With r2SCAN+rVV10, we obtain for Si2CO6 in C2/c, #15 a ΔHf of -2.46 eV per atom. Calculations on Co6Ni5Zn in P4/mmm with GGA-PBEsol (remark: the magnetic order is undecided) yield a maximum local moment m_max of 1.69 μ_B, a saturation magnetization of 1.09 T, an abs(P(EF)) of 64 % and an energy of the lowest non-ferromagnetic order relative to the ferromagnetic state of 3 meV per magnetic atom. Experiment gives SbAs (hexagonal, R-3m) a density of 6 g/cm³ (298 K). Calculations on SbAs in Pnma, #62 with r2SCAN+rVV10 yield a D_calc of 5.99 g/cm^3, a decomposition energy (negative if stable) of 15 meV/atom, a cohesive energy of 2.92 eV per atom and a DOS at EF of 0.02 per eV per atom. Calculations on CuCoF8 in C2/c with r²SCAN yield a magnetic moment of 0.20 μ_B/atom.